Simulation summary

formula, space group, case, theory, remark, result
Cu3Sn, Pm-3m, -, GGA-PBEsol, -, electronic DOS in a window of about ±0.2 eV centered on the Fermi energy 0.276 states/eV per atom; Fermi-surface average of v_F 11.00 10⁵ m/s
B2 MgSc, Pm-3m, -, GGA-PBEsol, -, electronic DOS in a window of about ±0.2 eV centered on the Fermi energy 1.214 states/eV per atom; Fermi-surface average of v_F 3.086 10⁵ m/s
CoNi3SiGe3, Pm, -, LDA, -, electronic DOS in a window of about ±0.2 eV centered on the Fermi energy 0.297 states/eV per atom
ZrVN2, R-3m, fixed ZrTiN2 cell, WC, -, electronic DOS in a window of about ±0.2 eV centered on the Fermi energy 0.524 states/eV per atom; Fermi-surface average of v_F 4.426 10⁵ m/s
LaMgGa, P-6m2, -, rSCAN, -, electronic DOS in a window of about ±0.2 eV centered on the Fermi energy 0.869 states/eV per atom; Fermi-surface average of v_F 3.224 10⁵ m/s
CuO (cupric oxide), P42/mmc, "+1.5% equibiaxial strain in (001), other strain components zero", revPBE, -, electronic DOS in a window of about ±0.2 eV centered on the Fermi energy 0.570 states/eV per atom; Fermi-surface average of v_F 2.902 10⁵ m/s; energy difference ΔE with respect to the unstrained lattice 3.626 meV/atom; mean in-plane stress σ_∥ (positive = tensile) 3.572 GPa
ordered Sn0.3Si0.7, R3m, "-3% equibiaxial strain in (0001), other strain components zero", r²SCAN, -, electronic DOS in a window of about ±0.2 eV centered on the Fermi energy 0.080 states/eV per atom
BiSbO4, P-4m2, -, PW91, doubtful, electronic DOS in a window of about ±0.2 eV centered on the Fermi energy 0.214 states/eV per atom
CoAl (cobalt aluminide), R-3m, uniaxial [11-20] strain of +1.5%, LDA, -, electronic DOS in a window of about ±0.2 eV centered on the Fermi energy 0.974 states/eV per atom; Fermi-surface average of v_F 3.300 10⁵ m/s; spin polarization near the Fermi level -15.01 %; max. atomic spin moment m_s 0.518 Bohr magnetons
HfWTe8, P422, -, GGA-PBEsol, -, electronic DOS in a window of about ±0.2 eV centered on the Fermi energy 0.280 states/eV per atom
Ag5NiSn2, Pmm2, -, GGA-PBE, -, electronic DOS in a window of about ±0.2 eV centered on the Fermi energy 0.333 states/eV per atom
TiTaRuAl, Pmmm, -, GGA-PBEsol, -, electronic DOS in a window of about ±0.2 eV centered on the Fermi energy 0.864 states/eV per atom; Fermi-surface average of v_F 3.848 10⁵ m/s; unscreened plasma energy averaged over polarisation directions 5.387 eV; (ρλ)_avg over directions 7.856 10⁻¹⁶ Ω m²